DFT (PBE) run on GaAl3As2SbP (Pm), neutral As interstitial, 32-atom cell (remark: doubtful) finished: M_tot per cell = 0.332 μB, largest local spin magnetic moment μ_spin = 0.063 μB
PW91 run on La2FeAlO6 (R-3, rhombohedral), Fe-site Ni (Ni_{Fe}), substituted fraction x = 1/4 finished: M_tot per cell = 16 μB, largest local spin magnetic moment μ_spin = 3.637 μB
vdW-DF-cx run on WMo2S6 (Cm, monoclinic), neutral vacancy on the Mo sublattice (V_{Mo}) (site 1 of 2), 27 atoms per supercell finished: M_tot per cell = 0.002 μB, largest local spin magnetic moment μ_spin = 0.000 μB
LAK run on InGa4N5 (R3m, rhombohedral), neutral vacancy on the Ga sublattice (V_{Ga}) (site 4 of 4), 30 atoms per supercell finished: M_tot per cell = 3 μB, largest local spin magnetic moment μ_spin = 0.533 μB
vdW-DF run on CrF2 (P2_1/c, monoclinic), Cr-site Mn (Mn_{Cr}), -1.2% biaxial strain in the (100) plane, 1/12 doping finished: M_tot per cell = 49 μB, largest local spin magnetic moment μ_spin = 4.635 μB
DFT-LDA run on Al5PAs4 (R3m, rhombohedral), neutral vacancy on the As sublattice (V_{As}) (site 1 of 4), 40 atoms per supercell (remark: doubtful: the moment doesn't fit the electron count, so bands are partly filled on this k-mesh) finished: M_tot per cell = 0.739 μB, largest local spin magnetic moment μ_spin = 0.162 μB
PBE+D3(BJ) run on MgZnAl4O8 (F-43m), neutral Al vacancy, 28-atom cell finished: M_tot per cell = 3 μB, largest local spin magnetic moment μ_spin = 0.443 μB
DFT (PBEsol) run on marcasite-type RuAs2, Ru-site Mn (Mn_{Ru}), substituted fraction x = 1/8 (remark: doubtful) finished: M_tot per cell = 1 μB
HSE06@PBE run on W3MoO12 (Pmm2, orthorhombic), neutral interstitial H (H_{i}), 32 atoms per supercell finished: M_tot per cell = 1 μB, largest local spin magnetic moment μ_spin = 0.258 μB
PBEsol+D3(BJ) run on matlockite-type BaFCl, F-site O (O_{F}), O doping level: 12.5% finished: M_tot per cell = 1 μB, largest local spin magnetic moment μ_spin = 0.774 μB
DFT (r2SCAN) run on Y2PF3 (Cmmm, orthorhombic), neutral vacancy on the F sublattice (V_{F}) (site 1 of 2), 24 atoms per supercell (remark: doubtful: the moment doesn't fit the electron count, so bands are partly filled on this k-mesh) finished: M_tot per cell = 0.773 μB, largest local spin magnetic moment μ_spin = 0.061 μB
mBJ run on HfZr2TiO8 (I-4, tetragonal), neutral vacancy on the Zr sublattice (V_{Zr}) (4-fold site), 24 atoms per supercell finished: M_tot per cell = 4 μB, largest local spin magnetic moment μ_spin = 0.752 μB
PBE+D3(BJ) run on WMo3S6Se2 (P3m1, trigonal), S-site As (As_{S}) (site 4 of 6), substituted fraction x = 1/18 (remark: doubtful) finished: M_tot per cell = 0.124 μB, largest local spin magnetic moment μ_spin = 0.021 μB
mBJ run on KMgH3 (Pm-3m), Ba substituting for K, 1 in 8 (remark: doubtful) finished: M_tot per cell = 0.479 μB, largest local spin magnetic moment μ_spin = 0.017 μB
DFT (PBEsol) run on Al2SeS, Al-site Cd (Cd_{Al}) (next to 1 Al and 3 S) in a sheet, Cd doping level: 4.17% finished: M_tot per cell = 1 μB, largest local spin magnetic moment μ_spin = 0.083 μB
DFT (PBEsol) run on LiF (Fm-3m), neutral Li vacancy, 54-atom cell finished: M_tot per cell = 1 μB, largest local spin magnetic moment μ_spin = 0.078 μB